We ran PBE on rhombohedral LiGaSe2(11-20) [R3m, #160] (12.2-Å-thick slab) and found that its calculated band gap E_g is 0.93 eV. Experiment gives bulk LiGaSe2 (Pna21) a band gap of 3.65 eV (single crystal, 298 K). When rhombohedral LuAl3O6 [R-3, #148] is calculated with PBE, the formation energy is -3.08 eV atom⁻¹. When V_O⁰ in alpha-SnO ((001) biaxial strain ε = +0.5%, 32-atom cell, O-rich limit) is calculated with SevenNet-l3i5 (machine-learned potential) (remark: doubtful: it includes the strain energy of another functional's geometry), the formation enthalpy is 3.60 eV. When CdBi2O6 [Pmn21] is calculated with PBEsol, the formation energy is -0.83 eV atom⁻¹. When Ru_Pd in Pd (sublattice concentration 1/27) is calculated with PBEsol, the substitution energy is 0.65 eV. When a (110)-oriented film of GaAlN2 (~10 Å thick ({100} of the parent cubic lattice), outermost Al replaced by Y) is calculated with PBEsol, the IP is 4.71 eV. We ran PBEsol on Al substituting for Ge (next to 4 Ge) in Ge3Si [R3m] (1 in 21) (remark: doubtful: it includes the strain energy of another functional's geometry) and found that its substitution energy is 0.48 eV. When rhombohedral Ru4Co3(11-20) [R-3m, #166] (5.2-Å-thick slab) is calculated with SevenNet-l3i5 (machine-learned potential), the γ_surf is 3.19 J m-2. When Ni3Al4 [C2/m] is calculated with RPBE, the DOS within ~0.2 eV of E_F is 0.498 states/eV per atom. We ran PBE on V_N⁰ (site 1 of 2) in orthorhombic Lu2YN3 [Immm, #71] (cell size N_atoms = 30) and found that its average outward breathing displacement of the defect's nearest neighbours is 0.080 Å and its largest host-atom relaxation distance is 0.099 Å. We ran PBEsol on the (010) surface of HfPtSi2 [Pmn21] (22.8 Å film) and found that its nearest-neighbor distance averaged over all atoms is 2.536 Å, its distance between the top and bottom atomic planes of the slab is 21.59 Å and its minimum nearest-neighbour distance is 2.358 Å. When rhombohedral GaAl3P3As [R3m, #160] is calculated with PET-MAD-S 1.6+D3(BJ) (machine-learned potential), the formation energy is -0.63 eV atom⁻¹. When hexagonal La2O3(0001) (12.1-Å-thick slab) is calculated with PBEsol, the IP is 5.56 eV. We ran HSE06 on cubic Cu2O(111) [Pn-3m, #224] (12.2-Å-thick slab) and found that its calculated smallest valence-to-conduction band gap at the same k-point is 1.812 eV. Experiment gives bulk Cu2O (cuprite, Pn-3m) a band gap of 2.2 eV. We ran vdW-DF-cx on V_S⁰ (next to 3 Mo) in trigonal TaMoS2Se2 [P3m1, #156] (cell size N_atoms = 24) and found that its DOS within ~0.4 eV of E_F is 0.461 states/eV per atom. When V_Ti⁰ in tetragonal BaTiO3 [P4mm, #99] (cell size N_atoms = 30) is calculated with PBEsol, the calculated widest band gap in the vicinity of the Fermi level is 2.376 eV and the calculated energy gap between occupied and unoccupied states is 0.000 eV. Experiment gives undoped BaTiO3 (P4mm) a band gap of 3.4 eV (bulk). When BaNCSCl [P21/m] is calculated with PBEsol, the minimum nearest-neighbour distance is 1.185 Å. We ran r2SCAN+D3(BJ)-ATM on Zn4SnSiO8 [F-43m] and found that its formation energy is -1.89 eV atom⁻¹. We ran PBEsol on P_S in a sheet of SnS2 (sublattice concentration 1/24) and found that its total magnetic moment per cell is 1 μ_B and its maximum spin magnetic moment on a single atom is 0.290 μ_B. When trigonal MgZn2Te3(11-20) [P3m1, #156] (4.4-Å-thick slab) is calculated with PBE, the electron affinity is 2.79 eV. We ran HSE06 on hexagonal antiperovskite BiBa3N and found that its calculated band gap E_g is 1.42 eV. When rhombohedral SnSi4C3Ge2(11-20) [R3m, #160] (5.3-Å-thick slab) is calculated with PBE, the DOS within ~0.2 eV of E_F is 0.226 states/eV per atom. We ran PBEsol on monoclinic Pb6S5Te [P2/m, #10] and found that its calculated band gap E_g is 0.25 eV. We ran PBE on rhombohedral TaCu(11-20) [R-3m, #166] (5.6-Å-thick slab) and found that its DOS within ~0.2 eV of E_F is 0.954 states/eV per atom.